Computed values

crystal; symmetry; system; method; remark; result
MgTa2N4; Cmcm; holes; r²SCAN+SOC; The undoped crystal's own electrons and holes change the coefficient by 10 μV/K or more up to 10¹⁸ per cm³ at 900 K, and the second set's often at heavier doping and lower temperature too. Those values hang on the gap, and on giving electrons and holes the same relaxation time. r2SCAN usually makes a gap too narrow. HSE06 gives these bands a gap of 1.29 eV; "S (900 K, doping 1e+18 cm⁻³) 280 uV/K; S (900 K, doping 1e+19 cm⁻³) 426 uV/K; S (900 K, doping 1e+20 cm⁻³) 260 uV/K; S (900 K, doping 1e+21 cm⁻³) 148 uV/K"
trigonal ScAgS2; P-3m1; holes; r²SCAN+SOC; The undoped crystal's own electrons and holes change the coefficient by 10 μV/K or more up to 10¹⁸ per cm³ at 900 K, and the second set's often at heavier doping and lower temperature too. Those values hang on the gap, and on giving electrons and holes the same relaxation time. r2SCAN usually makes a gap too narrow. HSE06 gives these bands a gap of 1.91 eV; "S (900 K, doping 1e+18 cm⁻³) 766 uV/K; S (900 K, doping 1e+19 cm⁻³) 579 uV/K; S (900 K, doping 1e+20 cm⁻³) 383 uV/K; S (900 K, doping 1e+21 cm⁻³) 195 uV/K"
CuS2F; C2221; holes; HSE06+SOC; -; "S (900 K, doping 1e+18 cm⁻³) -6 uV/K; S (900 K, doping 1e+19 cm⁻³) -6 uV/K; S (900 K, doping 1e+20 cm⁻³) -4 uV/K; S (900 K, doping 1e+21 cm⁻³) 13 uV/K"
trigonal Zn2Cu2Mg3P4; P-3m1; holes; HSE06+SOC; -; "S (900 K, doping 1e+18 cm⁻³) -5 uV/K; S (900 K, doping 1e+19 cm⁻³) 17 uV/K; S (900 K, doping 1e+20 cm⁻³) 127 uV/K"
trigonal SrSiTeO6; P312; holes; r²SCAN+SOC; The holes are so heavy that they may hop rather than move in bands, which the calculation assumes; "S (900 K, doping 1e+18 cm⁻³) 913 uV/K; S (900 K, doping 1e+19 cm⁻³) 715 uV/K; S (900 K, doping 1e+20 cm⁻³) 517 uV/K; S (900 K, doping 1e+21 cm⁻³) 318 uV/K"
PtN2; Pa-3; electrons; r²SCAN+SOC; -; "S (900 K, doping 1e+18 cm⁻³) -861 uV/K; S (900 K, doping 1e+19 cm⁻³) -664 uV/K; S (900 K, doping 1e+20 cm⁻³) -466 uV/K; S (900 K, doping 1e+21 cm⁻³) -274 uV/K"
Ba3Bi2MgO9; P-3m1; holes; r²SCAN+SOC; The undoped crystal's own electrons and holes change the coefficient by 10 μV/K or more up to 10²¹ per cm³ at 300 K, up to 10²¹ at 600 K and up to 10²¹ at 900 K, and the second set's often at heavier doping and lower temperature too. Those values, of which some even have their sign reversed, hang on the overlap, and on giving electrons and holes the same relaxation time. r2SCAN can close a real gap. HSE06 gives these bands a gap of 0.74 eV; "S (900 K, doping 1e+18 cm⁻³) -49 uV/K; S (900 K, doping 1e+19 cm⁻³) -47 uV/K; S (900 K, doping 1e+20 cm⁻³) -18 uV/K; S (900 K, doping 1e+21 cm⁻³) 151 uV/K"
AlN; R3m; electrons; r²SCAN+SOC; -; "S (900 K, doping 1e+18 cm⁻³) -635 uV/K; S (900 K, doping 1e+19 cm⁻³) -438 uV/K; S (900 K, doping 1e+20 cm⁻³) -244 uV/K; S (900 K, doping 1e+21 cm⁻³) -85 uV/K"
monoclinic ZrK2Ge2O7; C2/c; holes; HSE06+SOC; -; "S (900 K, doping 1e+18 cm⁻³) 843 uV/K; S (900 K, doping 1e+19 cm⁻³) 645 uV/K; S (900 K, doping 1e+20 cm⁻³) 446 uV/K; S (900 K, doping 1e+21 cm⁻³) 251 uV/K"
rhombohedral As2Se2S; R-3m; CB electrons; HSE06+SOC; -; "S (900 K, doping 1e+18 cm⁻³) -450 uV/K; S (900 K, doping 1e+19 cm⁻³) -363 uV/K; S (900 K, doping 1e+20 cm⁻³) -207 uV/K; S (900 K, doping 1e+21 cm⁻³) -110 uV/K"
rhombohedral BaGeF6; R-3m; CB electrons; r²SCAN+SOC; -; "S (900 K, doping 1e+18 cm⁻³) -573 uV/K; S (900 K, doping 1e+19 cm⁻³) -376 uV/K; S (900 K, doping 1e+20 cm⁻³) -188 uV/K; S (900 K, doping 1e+21 cm⁻³) -55 uV/K"
orthorhombic Au5Cs7O2; Immm; CB electrons; r²SCAN+SOC; The undoped crystal's own electrons and holes change the coefficient by 10 μV/K or more up to 10¹⁸ per cm³ at 900 K, and the second set's often at heavier doping and lower temperature too. Those values hang on the gap, and on giving electrons and holes the same relaxation time. r2SCAN usually makes a gap too narrow. HSE06 gives these bands a gap of 1.71 eV; "S (900 K, doping 1e+18 cm⁻³) -570 uV/K; S (900 K, doping 1e+19 cm⁻³) -426 uV/K; S (900 K, doping 1e+20 cm⁻³) -236 uV/K; S (900 K, doping 1e+21 cm⁻³) -80 uV/K"
BaMg(CO3)2; R-3c; electrons; HSE06+SOC; -; "S (900 K, doping 1e+18 cm⁻³) -671 uV/K; S (900 K, doping 1e+19 cm⁻³) -474 uV/K; S (900 K, doping 1e+20 cm⁻³) -281 uV/K; S (900 K, doping 1e+21 cm⁻³) -115 uV/K"
rhombohedral NbKO3; -; CB electrons; HSE06+SOC; -; "S (900 K, doping 1e+18 cm⁻³) -764 uV/K; S (900 K, doping 1e+19 cm⁻³) -565 uV/K; S (900 K, doping 1e+20 cm⁻³) -369 uV/K; S (900 K, doping 1e+21 cm⁻³) -185 uV/K"
fresnoite (TiBa2Si2O8); -; holes; HSE06+SOC; -; "S (900 K, doping 1e+18 cm⁻³) 828 uV/K; S (900 K, doping 1e+19 cm⁻³) 630 uV/K; S (900 K, doping 1e+20 cm⁻³) 431 uV/K; S (900 K, doping 1e+21 cm⁻³) 232 uV/K"
K(NH3)2NH2; C2221; electrons; HSE06+SOC; -; "S (900 K, doping 1e+18 cm⁻³) -542 uV/K; S (900 K, doping 1e+19 cm⁻³) -345 uV/K; S (900 K, doping 1e+20 cm⁻³) -162 uV/K"